crystal; space group; system; method; remark; result
Nb4N3; I4/mmm; B migration by the interstitial mechanism, on the way B takes a site of N and pushes that atom out, at the highest saddle for diffusion in three dimensions, B next to 6 Nb, host N displaced off the lattice sites; r²SCAN; rough, from a coarse k-mesh; trace of the relaxation volume tensor 10.9 Å3
4H-SiC; P63mc; vanadium (V, which isn't a vacancy) on Si's site next to interstitial F, in its lowest form at each charge; r²SCAN; not checked against measurements; "V_rel (q = -2, EF = VBM) 14.5 Å3; relaxation volume (charge state -2, electron reservoir at the CBM) 13.8 Å3; strain derivative of the defect formation energy, dE_f/dε, for biaxial tension in the (001) plane, q = -2, EF at the VBM -308 meV/%; dE_f/dε for uniaxial stress ∥ [100] (ε > 0 in tension, q = -2, EF = E_VBM, min. over orientations) -131 meV/%; maximum strain derivative of the defect formation energy over orientations, uniaxial tension along [100], charge state -2, Fermi level at the VBM -109 meV/%"
zinc-blende AlAs; #216; vacancy-N pair (V_As–N_As), lowest-energy structure on the migration pathway; GGA-PBEsol; not checked against measurements; "V_rel (q = -1, EF = VBM) -60.0 Å3; relaxation volume (charge state -1, electron reservoir at the CBM) -56.3 Å3"
Ta2AlC; #194; migration of the F interstitial, highest TS for 3D diffusion, F coordination: 3 Ta + 3 C, off-lattice host C; r²SCAN; rough, from a coarse k-mesh; trace of the relaxation volume tensor 12.9 Å3
PtAl2; #225; interstitial Ar, lowest-energy site, Ar kicks out Pt and occupies its site, Ar coordinated by 8 Al and 1 Pt, host Pt displaced off-lattice; r²SCAN; rough, from a coarse k-mesh; trace of the relaxation volume tensor 29.1 Å3
alpha-quartz SiO2; -; P-Mg pair (P_Si–Mg_Si), lowest-energy structure taken separately for each charge; DD-r²SCAN; not checked against measurements; "V_rel (q = -1, EF = VBM) 9.4 Å3; relaxation volume (charge state -1, electron reservoir at the CBM) -11.3 Å3; strain derivative of the defect formation energy, dE_f/dε, for biaxial tension in the (001) plane, q = -1, EF at the VBM -53 meV/%; dE_f/dε for uniaxial stress ∥ [100] (ε > 0 in tension, q = -1, EF = E_VBM, min. over orientations) -55 meV/%; maximum strain derivative of the defect formation energy over orientations, uniaxial tension along [100], charge state -1, Fermi level at the VBM 26 meV/%"
hexagonal La2O3; P-3m1; interstitial Ca, in the lowest form on its migration path; r²SCAN; not checked against measurements; "V_rel (q = +2, EF = VBM) 15.2 Å3; relaxation volume (charge state +2, electron reservoir at the CBM) 15.8 Å3"
wurtzite ZnO; #186; S-Na pair (S_O–Na_Zn), lowest-energy structure taken separately for each charge; r²SCAN; not checked against measurements; "V_rel (q = +3, EF = VBM) 27.8 Å3; relaxation volume (charge state +3, electron reservoir at the CBM) 32.7 Å3; strain derivative of the defect formation energy, dE_f/dε, for biaxial tension in the (001) plane, q = +3, EF at the VBM -207 meV/%; dE_f/dε for uniaxial stress ∥ [100] (ε > 0 in tension, q = +3, EF = E_VBM, min. over orientations) -66 meV/%; maximum strain derivative of the defect formation energy over orientations, uniaxial tension along [100], charge state +3, Fermi level at the VBM -32 meV/%"
CoSi2; #225; interstitial H, energetically preferred site, H with 1 neighboring Co; r²SCAN; rough, from a coarse k-mesh; trace of the relaxation volume tensor 2.3 Å3
β-Si3N4; -; vacancy-Hf pair (V_N–Hf_Si), lowest-energy structure taken separately for each charge; DD-r²SCAN; not checked against measurements; "V_rel (q = +1, EF = VBM) 5.2 Å3; relaxation volume (charge state +1, electron reservoir at the CBM) 7.4 Å3; strain derivative of the defect formation energy, dE_f/dε, for biaxial tension in the (001) plane, q = +1, EF at the VBM -123 meV/%; dE_f/dε for uniaxial stress ∥ [100] (ε > 0 in tension, q = +1, EF = E_VBM, min. over orientations) -116 meV/%; maximum strain derivative of the defect formation energy over orientations, uniaxial tension along [100], charge state +1, Fermi level at the VBM 40 meV/%"
wurtzite AlN; #186; Hf-C pair (Hf_Al–C_N), lowest-energy structure taken separately for each charge; r²SCAN; not checked against measurements; "V_rel (q = +1, EF = VBM) 10.9 Å3; relaxation volume (charge state +1, electron reservoir at the CBM) 17.6 Å3; strain derivative of the defect formation energy, dE_f/dε, for biaxial tension in the (001) plane, q = +1, EF at the VBM -231 meV/%; dE_f/dε (uniaxial stress ∥ [100], tensile ε > 0, q = +1, EF = E_VBM) -82 meV/%"
ZrSiO4; I41/amd; Y on Zr's site next to a vacancy of O, in its lowest form at each charge; HSE; not checked against measurements; "V_rel (q = +1, EF = VBM) 7.9 Å3; relaxation volume (charge state +1, electron reservoir at the CBM) 12.4 Å3; strain derivative of the defect formation energy, dE_f/dε, for biaxial tension in the (001) plane, q = +1, EF at the VBM -111 meV/%; dE_f/dε for uniaxial stress ∥ [100] (ε > 0 in tension, q = +1, EF = E_VBM, min. over orientations) -109 meV/%; maximum strain derivative of the defect formation energy over orientations, uniaxial tension along [100], charge state +1, Fermi level at the VBM 3 meV/%"